- rhombohedral GaP(0001) (#166), 6.4 Å thick film: PBE0@PBE calculated band gap 3.3 eV; vs experiment: bulk GaP (zincblende, F-43m): band gap = 2.2 eV (300 K)
- CsCl-type CsH(110) (#221), 5.4 Å thick film: PBE surface energy 0.1 J/m2
- tetragonal RbLaAu4O8 (#82), Au_{i}⁰ defect, 28 atoms/cell: LDA (remark: doubtful) net spin moment of the cell 0.006 μB, largest spin moment on one atom 0.001 μB
- monoclinic HfSSe (#8), two-dimensional crystal, number of layers: 1: LDA (remark: doubtful) electron affinity 5.4 eV
- triclinic Pb7S5Te2 (#2), Li_{Pb} defect (next to 5 S and 1 Te), 1/14 substitution: r2SCAN substitution energy -0.5 eV
- MgCdS2 (R-3m), neutral O interstitial, 28-atom cell: HSE06 calculated widest gap near the Fermi level 2.536 eV, calculated gap between filled and empty levels 2.536 eV
- monoclinic Cd4SSeTe2(010) (#8), 4.4 Å thick film: PBEsol electron affinity 3.6 eV
- InGa3O6 (R3), neutral In interstitial, 40-atom cell: PBEsol largest shift of a host atom 2.229 Å
- orthorhombic PtPdSi2(100) (#31), 3.5 Å thick film: rev-vdW-DF2 density of states within about 0.2 eV of the Fermi level 0.599 states/eV per atom
- C1b MnPtSb, Ge_{Sb} defect, 1/8 substitution: LAK density of states within about 0.4 eV of the Fermi level 0.329 states/eV per atom, spin polarisation near the Fermi level 40.18 %, net spin moment of the cell 32.6 μB, largest spin moment on one atom 4.200 μB
- Si5C4Ge (I-4): PET-OMat-S+D3(BJ) (machine-learned potential) formation energy 0.0 eV/atom
- rutile-type SiO2(001), 5.4 Å thick film: non-SCC DFTB (tight binding) surface energy 0.4 J/m2; vs experiment: SiO2 (amorphous): mean surface energy = 0.259 J/m² (296 K, surface in air, HF solution calorimetry)
- trigonal Cs2PtC2(11-20) (#164), 11.5 Å thick film: LAK calculated smallest direct gap 1.269 eV
- Ba2TiSnO6 (Fm-3m): r2SCAN elastic Debye temperature 563.1 K
- orthorhombic TiCoCuAl(110) (#25), 8.7 Å thick film: r2SCAN mean distance to the nearest neighbour 2.403 Å, distance between the film's outermost nuclei 6.828 Å, shortest distance between two atoms 2.345 Å
- trigonal Ga2AlP2Sb(11-20) (#156), 8.1 Å thick film: PBE surface energy 0.5 J/m2
- orthorhombic LaCuPt4 (#65): PET-OMat-S (machine-learned potential) bulk modulus 155 GPa
- trigonal Zn2SeTe(11-20) (#156), 8.3 Å thick film: PBEsol+U calculated band gap 2.1 eV; vs experiment: bulk ZnSe0.5Te0.5 (alloy, F-43m): band gap = 2.12 eV
- ZrTiSn2S8, sheet: HSE06 electron affinity 6.1 eV
- rhombohedral In4TeSe2S (#160), Va_{S}⁰ defect, 32-atom simulation cell, with respect to the elemental phases: PBE+D3 (remark: doubtful: it includes the strain energy of another functional's geometry) formation energy 2.7 eV
- 2H-NbSe2: PET-OMat-S (machine-learned potential) (remark: doubtful: it includes the strain energy of another functional's geometry) formation energy -0.8 eV/atom
- FePdNi2 (P4/mmm): r2SCAN lattice constant a 3.660 Å, lattice constant c 3.615 Å
- monoclinic W2Mo2SeTe7 (#6), Va_{Te}⁰ defect (site 5 of 7), 24-atom simulation cell, with respect to the elemental phases: r2SCAN+rVV10 formation energy 2.9 eV
- orthorhombic Ga3PAs2 (#44), P_{i}⁰ defect, 30 atoms/cell: PBEsol (remark: doubtful) net spin moment of the cell 0.255 μB, largest spin moment on one atom 0.030 μB